Computed values

[r²SCAN + defect scattering theory] CuAl2 (I4/mcm), chlorine at an interstitial site (Cl_i) (remark: not checked against measurements): direction-averaged residual resistivity per atomic percent in the dilute limit = 13.0 μΩ cm per at.%, dilute-limit defect resistivity per at.% for current along a = 13.7 μΩ cm per at.%, c-axis residual resistivity per atomic percent in the dilute limit = 11.6 μΩ cm per at.%
[RPBE + defect scattering theory] WSi2 (I4/mmm), nickel replacing silicon (NiSi) (remark: not checked against measurements; only the initial slope, as a whole at.% may add far less; may not be converged with the cell's size; spin-orbit coupling would change it): direction-averaged residual resistivity per atomic percent in the dilute limit = 143 μΩ cm per at.%
[PBEsol + defect scattering theory] TiSi2 (Cmcm), silicon vacancy defect (VSi), 4c silicon site, first neighbor another silicon atom 2.51 Å away (remark: not checked against measurements): direction-averaged residual resistivity per atomic percent in the dilute limit = 39.1 μΩ cm per at.%
[PBEsol + defect scattering theory] Ir (Fm-3m), boron at an interstitial site (B_i) (remark: spin-orbit coupling would change it): residual resistivity per atomic percent in the dilute limit = 1.80 μΩ cm per at.%
[r²SCAN + defect scattering theory] Ni5Al3 (Cmmm), off-center O on Al's site, the 4j Al site, with the a axis shorter than b (remark: not checked against measurements): direction-averaged residual resistivity per atomic percent in the dilute limit = 29.5 μΩ cm per at.%, dilute-limit defect resistivity per at.% for current along a = 24.7 μΩ cm per at.%, b-axis residual resistivity per atomic percent in the dilute limit = 45.9 μΩ cm per at.%, c-axis residual resistivity per atomic percent in the dilute limit = 17.9 μΩ cm per at.%
[RPBE + defect scattering theory] Al3Nb (I4/mmm), chlorine at an interstitial site (Cl_i), D0₂₂ phase (remark: not checked against measurements; only the initial slope, as a whole at.% may add far less; may not be converged with the cell's size; another form has nearly the same energy): direction-averaged residual resistivity per atomic percent in the dilute limit = 44.7 μΩ cm per at.%
[RPBE + defect scattering theory] Mo (Im-3m), Be on Mo's site: residual resistivity per atomic percent in the dilute limit = 5.29 μΩ cm per at.%
[LAK + defect scattering theory] Hf2Si (I4/mcm), carbon at an interstitial site (C_i) (remark: not checked against measurements): direction-averaged residual resistivity per atomic percent in the dilute limit = 60.6 μΩ cm per at.%
[PBEsol + defect scattering theory] Ni2Al3 (P-3m1), Cl on Al's site, the 2d Al site (remark: not checked against measurements): direction-averaged residual resistivity per atomic percent in the dilute limit = 25.5 μΩ cm per at.%
[RPBE + defect scattering theory] Ru (P63/mmc), fluorine displaced off-center from the ruthenium lattice site (remark: another form has nearly the same energy): direction-averaged residual resistivity per atomic percent in the dilute limit = 8.64 μΩ cm per at.%
[r²SCAN + defect scattering theory] RuAl (Pm-3m), zinc replacing aluminum (ZnAl) (remark: not checked against measurements): residual resistivity per atomic percent in the dilute limit = 1.83 μΩ cm per at.%
[RPBE + defect scattering theory] NiSi2 (Fm-3m), aluminum at an interstitial site (Al_i) (remark: not checked against measurements; the real crystal may never be dilute in its defects): residual resistivity per atomic percent in the dilute limit = 4.79 μΩ cm per at.%
[RPBE + defect scattering theory] Al (Fm-3m), Si on Al's site: residual resistivity per atomic percent in the dilute limit = 0.566 μΩ cm per at.%
[RPBE + defect scattering theory] Al2Sc (Fd-3m), nitrogen at an interstitial site (N_i) (remark: not checked against measurements): residual resistivity per atomic percent in the dilute limit = 24.8 μΩ cm per at.%
[LAK + defect scattering theory] NiSi (Pnma), iron replacing nickel (FeNi) (remark: not checked against measurements): direction-averaged residual resistivity per atomic percent in the dilute limit = 9.59 μΩ cm per at.%
[LAK + defect scattering theory] NbSi2 (P6222), carbon at an interstitial site (C_i) (remark: not checked against measurements): direction-averaged residual resistivity per atomic percent in the dilute limit = 47.2 μΩ cm per at.%